Calculated properties

According to hybrid DFT (HSE06), Ag2Cu7 [R-3, #148] has a density of states N(E) averaged over approximately E_F ± 0.2 eV of 0.232 states/eV per atom.
At the DFT (PBEsol) level, the (110) surface of HfAg4Zn5 [P4/mmm] (8.7 Å film) (remark: doubtful) shows a density of states N(E) averaged over approximately E_F ± 0.2 eV of 0.466 states/eV per atom.
At the optB88-vdW level, the (001) surface of W6Ag [C2/m] (10.5 Å film) shows a density of states N(E) averaged over approximately E_F ± 0.2 eV of 0.949 states/eV per atom.
At the rMS-RPBEl level, the (0001) surface plane of Ta2W5 [R-3m, #166] (6.4 Å film) shows a density of states N(E) averaged over approximately E_F ± 0.2 eV of 1.014 states/eV per atom.
According to DFT (PBEsol), the (1 1 0) surface plane of TiRh5Ga4 [P4/mmm, #123] (8.3 Å film) has a density of states N(E) averaged over approximately E_F ± 0.2 eV of 0.510 states/eV per atom.
According to HISS, the (1 1 1) surface plane of Y6In2C [Fm-3m, #225] (5.6 Å film) has a density of states N(E) averaged over approximately E_F ± 0.2 eV of 1.119 states/eV per atom.
According to r2SCAN+SOC, the (001) surface of ZrPdSb [Pnma] (11.9 Å film) has a density of states N(E) averaged over approximately E_F ± 0.2 eV of 0.598 states/eV per atom.
At the hybrid DFT (HSE06) level, the (10-10) surface plane of FeCoSi [P-62m, #189] (10.1 Å film) (remark: doubtful: the run may have ended in a false, metastable or unconverged electronic or spin state) shows a density of states N(E) averaged over approximately E_F ± 0.2 eV of 0.216 states/eV per atom, a spin polarisation near the Fermi level of 40.43 % and a maximum local spin moment of 2.947 μ_B.